| formula | space group | case | method | result |
|---|---|---|---|---|
| LiLaVO4 | P4/nmm | spins ferromagnetic | DFT (PBE) | maximum spin magnetic moment on a single atom 0.566 μ_B |
| TaWCN | Cm | - | PET-OMAD-S (machine-learned potential) | V/N 11 Å³/atom |